Simulation summary

Task: estimate the r2SCAN+rVV10 result for In2Te [P-3m1, #164].
Answer: bulk modulus K 32 GPa